First-principles data

| Formula | Case | Theory | net spin magnetization summed over all Cr sites [electrons] | net spin magnetization summed over all O sites [electrons] | net spin magnetization summed over all Sn sites [electrons] |
|---|---|---|---|---|---|
| tetragonal rutile SnO₂ | chromium atom occupying a tin lattice site, charge 0, spin 1, approx. D2h | HSE06 | 2.05 | -0.08 | 0.03 |